With r²SCAN+rVV10, we obtain for HCl adsorbed on bare Ni(111) (coverage 1.20 per nm², intact) (remark: at best metastable, as a reacted form is lower in r2SCAN+rVV10) a shortest bond from adsorbate Cl to surface Ni of 2.54 Å and a largest change in Cl-H bond length on adsorption of 0.015 Å.
Calculations on Si₂Cl₆ adsorbed on the clean NiSi(010) surface, indexed in the Pnma setting with b shortest (coverage 0.89 per nm², intact) with r²SCAN+rVV10 (remark: the thin slab distorts; the surface is metastable, as it has a lower form; at best metastable, as a reacted form is lower in r2SCAN+rVV10) yield a shortest bond from adsorbate Cl to surface Ni of 2.56 Å, a largest change in Si-Cl bond length on adsorption of 0.034 Å and a largest change in Si-Si bond length on adsorption of 0.030 Å.